We ran DFT-r2SCAN on InGaZnO4 in the R3m structure with 25% Pb occupancy of the Zn positions (dopant density 3.1×10²¹ cm⁻³) (crystalline, Ga and Zn in distinct layers, ordered neutral dopants, lattice constants fixed at pristine r2SCAN values, dopant site symmetry m, SOC neglected) (remark: not checked against measurements; the host is distorted throughout the cell) and found that its theoretical mean energy of the impurity band in the gap (above the valence band edge) is 1.58 eV, its theoretical bottom of the impurity band in the gap (above the valence band edge) is 0.76 eV, its theoretical top of the impurity band in the gap (above the valence band edge) is 1.80 eV, its filling of the impurity band in the gap is 100 %, its share on Pb of the impurity band in the gap is 29 % and its share on Pb's neighbors of the impurity band in the gap is 54 %.

When the F-43m SiGe host with oxygen incorporated at 1.56% of the silicon lattice positions (3.7×10²⁰ cm⁻³) (ordered alloy, neutral dopants in a periodic supercell, undoped r2SCAN lattice parameters, 3m site symmetry, without SOC) is calculated with DFT-r2SCAN (remark: not checked against measurements; another form is close in energy, and other methods may prefer it), the theoretical mean energy of the impurity band in the gap (above the valence band edge) is 0.62 eV, the theoretical bottom of the impurity band in the gap (above the valence band edge) is 0.36 eV, the theoretical top of the impurity band in the gap (above the valence band edge) is 0.76 eV, the filling of the impurity band in the gap is 0.0 %, the share on O of the impurity band in the gap is 5 % and the share on O's neighbors of the impurity band in the gap is 43 %.

We ran LAK on r2SCAN geometries on GaN:Cl (P63mc, [Cl] = 2.7×10²¹ cm⁻³, 6.25% of N sites) (neutral dopants in a periodic supercell, undoped r2SCAN lattice parameters, without SOC) (remark: not checked against measurements; the structure may be peculiar to so small a cell) and found that its theoretical mean energy of the impurity band in the gap (above the valence band edge) is 2.57 eV, its theoretical bottom of the impurity band in the gap (above the valence band edge) is 1.74 eV, its theoretical top of the impurity band in the gap (above the valence band edge) is 2.90 eV, its filling of the impurity band in the gap is 100 %, its share on Cl of the impurity band in the gap is 1 % and its share on Cl's neighbors of the impurity band in the gap is 45 %.

We ran HSE06 on r2SCAN geometries on ZnO (P63mc) with Ta on 6.25% of the Zn sites (2.6×10²¹ cm⁻³) (periodic array of neutral dopants, at the undoped r2SCAN lattice, site symmetry 1, no spin-orbit coupling) (remark: not checked against measurements; the host is distorted throughout the cell; another form is close in energy, and other methods may prefer it; its carriers are neither clearly free nor bound) and found that its theoretical mean energy of the impurity band in the gap (above the valence band edge) is 2.18 eV, its theoretical bottom of the impurity band in the gap (above the valence band edge) is 1.32 eV, its theoretical top of the impurity band in the gap (above the valence band edge) is 2.47 eV, its filling of the impurity band in the gap is 100 %, its share on Ta of the impurity band in the gap is 4 % and its share on Ta's neighbors of the impurity band in the gap is 2 %.